Computed values

Q: What does r2SCAN give for La4C [P3m1]?
A: The volume is 31.7 Å³/atom.

Task: estimate the r2SCAN result for Cu2B2O5 [P-1].
Answer: volume 10.2 Å³/atom

Task: estimate the PBE result for LiNdSb2 [P4/nmm].
Answer: volume 25.7 Å³/atom

Q: What does r2SCAN give for GdCo2Ni2B4 [P42mc]?
A: The volume is 9.8 Å³/atom.

Q: What does r2SCAN give for YZr2CuGa2 [Cmcm] (spin-paired calculation)?
A: The volume is 20.1 Å³/atom.

Task: estimate the r²SCAN+rVV10 result for Pb2(IO3)F3 [C2/m].
Answer: volume 17.4 Å³/atom

Task: estimate the r2SCAN result for Fe2TiO6 [P3].
Answer: volume 9.8 Å³/atom

Task: estimate the HSE06 result for Pb2ThF8 [P4/mmm].
Answer: volume 19.8 Å³/atom